Calculated properties

When β-indium iodate is calculated with r²SCAN+rVV10, the rms displacement along one axis at 0 K (In) is 0.037 Å, the rms displacement along one axis at 0 K (I) is 0.037 Å and the rms displacement along one axis at 0 K (O) is 0.065 Å.
When Cu7Ag (I4/mmm) is calculated with DFT (r2SCAN), the rms displacement along one axis at 0 K (Cu) is 0.043 Å and the rms displacement along one axis at 0 K (Ag) is 0.036 Å.
When La$_2$CoCrO$_6$ (R$\bar{3}$) is calculated with r²SCAN+U, the rms displacement along one axis at 0 K (La) is 0.033 Å, the rms displacement along one axis at 0 K (Co) is 0.033 Å, the rms displacement along one axis at 0 K (Cr) is 0.035 Å and the rms displacement along one axis at 0 K (O) is 0.057 Å.
We ran DFT (r2SCAN) on Gd$_2$TiO$_5$ (Pnma) and found that its rms displacement along one axis at 0 K (Gd) is 0.031 Å, its rms displacement along one axis at 0 K (Ti) is 0.037 Å and its rms displacement along one axis at 0 K (O) is 0.056 Å.
We ran DFT (r2SCAN) on RbGaH2AsO4F3 (C2/c) and found that its rms displacement along one axis at 0 K (Rb) is 0.056 Å, its rms displacement along one axis at 0 K (Ga) is 0.040 Å, its rms displacement along one axis at 0 K (H) is 0.135 Å, its rms displacement along one axis at 0 K (As) is 0.042 Å, its rms displacement along one axis at 0 K (O) is 0.070 Å and its rms displacement along one axis at 0 K (F) is 0.067 Å.
We ran r²SCAN+rVV10 on rock-salt NaBr (Fm-3m) and found that its rms displacement along one axis at 0 K (Na) is 0.074 Å and its rms displacement along one axis at 0 K (Br) is 0.052 Å.
We ran DFT (r2SCAN) on Ag$_2$ScAlO$_4$ (P$\bar{3}$m1) and found that its rms displacement along one axis at 0 K (Ag) is 0.040 Å, its rms displacement along one axis at 0 K (Sc) is 0.041 Å, its rms displacement along one axis at 0 K (Al) is 0.046 Å and its rms displacement along one axis at 0 K (O) is 0.052 Å.
When Ca$_3$SF$_3$ (R$\bar{3}$) is calculated with DFT (r2SCAN), the rms displacement along one axis at 0 K (Ca) is 0.050 Å, the rms displacement along one axis at 0 K (S) is 0.051 Å and the rms displacement along one axis at 0 K (F) is 0.064 Å.
We ran DFT (r2SCAN) on HoPt$_2$In (P6$_3$/mmc) and found that its rms displacement along one axis at 0 K (Ho) is 0.033 Å, its rms displacement along one axis at 0 K (Pt) is 0.033 Å and its rms displacement along one axis at 0 K (In) is 0.037 Å.
When BaInVF$_6$ (P3m1) is calculated with r²SCAN+U, the rms displacement along one axis at 0 K (Ba) is 0.043 Å, the rms displacement along one axis at 0 K (In) is 0.054 Å, the rms displacement along one axis at 0 K (V) is 0.043 Å and the rms displacement along one axis at 0 K (F) is 0.073 Å.
When NiSeS (P2$_1$3) is calculated with DFT (r2SCAN), the rms displacement along one axis at 0 K (Ni) is 0.044 Å, the rms displacement along one axis at 0 K (Se) is 0.038 Å and the rms displacement along one axis at 0 K (S) is 0.047 Å.
We ran r²SCAN+U on Ca$_3$Mn$_2$Ge$_3$O$_{12}$ (calcium manganese germanium garnet) (I4$_1$/a) and found that its rms displacement along one axis at 0 K (Ca) is 0.047 Å, its rms displacement along one axis at 0 K (Mn) is 0.037 Å, its rms displacement along one axis at 0 K (Ge) is 0.035 Å and its rms displacement along one axis at 0 K (O) is 0.055 Å.
We ran DFT (r2SCAN) on Zr3N4 (Pnma) and found that its rms displacement along one axis at 0 K (Zr) is 0.034 Å and its rms displacement along one axis at 0 K (N) is 0.053 Å.
When Rb$_2$LiCrI$_6$ (C2/m) is calculated with r²SCAN+U+rVV10, the rms displacement along one axis at 0 K (Rb) is 0.067 Å, the rms displacement along one axis at 0 K (Li) is 0.111 Å, the rms displacement along one axis at 0 K (Cr) is 0.048 Å and the rms displacement along one axis at 0 K (I) is 0.050 Å.
We ran DFT (r2SCAN) on LaCr4Al8 (I4/mmm) and found that its rms displacement along one axis at 0 K (La) is 0.033 Å, its rms displacement along one axis at 0 K (Cr) is 0.042 Å and its rms displacement along one axis at 0 K (Al) is 0.052 Å.
When Al2S3 (R-3c) is calculated with DFT (r2SCAN), the rms displacement along one axis at 0 K (Al) is 0.051 Å and the rms displacement along one axis at 0 K (S) is 0.047 Å.